[vdW-DF-cx] BiInTe (Pnma) (remark: doubtful: it includes the strain energy of another functional's geometry): E_form = -0.2 eV/atom
[r2SCAN meta-GGA] La2NiS4 (Fmmm): E_form = -1.9 eV/atom
[DFT-LDA] Sc2Y2GaP5 (R-3m) (remark: doubtful: it includes the strain energy of another functional's geometry): E_form = -1.2 eV/atom
[MACE-MPA-0 (machine-learned potential)] BaAu2Si (P63/mmc): E_form = -0.4 eV/atom
[HSE06 hybrid DFT] AuIn5Pd3Sn3 (Cm): E_form = -0.5 eV/atom
[DFT (PBEsol)] AsIn3P2 (I-4m2): E_form = -0.2 eV/atom
[WC] Fe2S2SeTe (Pm) (remark: doubtful: it includes the strain energy of another functional's geometry): E_form = -0.3 eV/atom
[DFT-LDA] Al2Cu3Zn (Imma) (remark: doubtful: it includes the strain energy of another functional's geometry): E_form = -0.2 eV/atom
[rSCAN] CdCu2I4 (I-42m) (remark: doubtful: it includes the strain energy of another functional's geometry): E_form = -0.5 eV/atom
[WC] BaLaNaS3 (Cmcm): E_form = -1.9 eV/atom
[RPA@r2SCAN] LiTaO2 (P63/mmc) (remark: doubtful: it includes the strain energy of another functional's geometry): E_form = -2.6 eV/atom
[rVV10] C2H9N4Te4P (Cc): E_form = 0.0 eV/atom